First-principles data

Formula & Symmetry & Case & Theory & Remark & γ$_{surf}$ [J m-2] \\
\hline
In$_2$Al & #15 & (001) surface plane, 11.1 Å thick & hybrid DFT (HSE06) & doubtful: it includes the strain energy of another functional's geometry & 0.5 \\
cation-ordered orthorhombic ZnTiN$_2$ & - & (010) surface plane, 9.7 Å thick & PET-OMAD-S (machine-learned potential) & - & 1.7 \\
Fe$_2$Al & #141 & (001) surface plane, 11.2 Å thick & DFT (LDA) & doubtful: it includes the strain energy of another functional's geometry & 2.1 \\
ZrSnS$_4$ & #4 & (100) surface plane, 6.2 Å thick & PET-OMAD-S (machine-learned potential) & - & 0.3 \\
In4GaAs5 & I-4 & (100) surface, 4.7 Å film & DFT (r2SCAN) & - & 1.0 \\
WPd$_3$Cu$_2$ & #123 & (110) surface plane, 7.8 Å thick & EAM (force field) & - & 1.8 \\
Pd$_2$NiGe$_4$ & #166 & (11$\bar{2}$0) surface plane, 9.6 Å thick & hybrid DFT (HSE06) & doubtful: it includes the strain energy of another functional's geometry & 1.0 \\
L12 Cu$_3$Zn & - & (111) surface plane, 6.3 Å thick & DFT (r2SCAN) & - & 1.4 \\